Hf3Zr5N2 [Ibam]
functional: r2SCAN
surface energy of the most stable facet and termination in the N-rich limit: 1.57 J/m²
work function of the most stable termination of the lowest-energy surface in the N-rich limit: 3.72 eV

CaZr4Te2Se6 [C2/m]
functional: r2SCAN
net spin moment: 0.0 μB per atom

In4GeS4 [Pa-3]
functional: r2SCAN
calculated electronic band gap: 1.6 eV

NbNi [R-3m]
functional: r2SCAN+rVV10
remark: the magnetic order is undecided
net spin moment: 0.1 μB per atom

Pd3Ag2S [P4132], neutral S vacancy, S-rich
functional: r2SCAN
defect formation enthalpy ΔHf: 1.6 eV

Ti2VIn [Cmcm]
functional: r2SCAN
incompressibility: 106 GPa

BaBi2O6 [P-31m]
functional: HSE06
calculated smallest valence-to-conduction band separation at the same k-point: 2.86 eV
calculated band gap including spin-orbit coupling: 2.85 eV
measured: optical gap = 1.93 eV (diffuse reflectance), optical gap = 2.6 eV (diffuse reflectance)

wurtzite-derived Zn2PN3
functional: a calculation of effective masses (r2SCAN on HSE06's structure, without spin-orbit coupling)
vertical energy spacing from the valence band edge to the next band below: 0.79 eV

Pa [I4/mmm], (310) surface plane
functional: r2SCAN
surface energy: 1.8 J/m²

La2Ag5Al5 [Pmmm]
functional: r2SCAN
calculated electronic band gap: 0.0 eV

Sr2Pd10H [Cmm2]
functional: RPBE
adsorption energy of atomic hydrogen at the GGA-RPBE level: -0.35 eV
adsorption energy of atomic oxygen at the GGA-RPBE level: 0.14 eV
RPBE adsorption energy difference E_ads(H) − E_ads(O): -0.49 eV

LaGd7Ga8O24 [Cm]
functional: r2SCAN
shear modulus μ: 90 GPa
Young's modulus: 233 GPa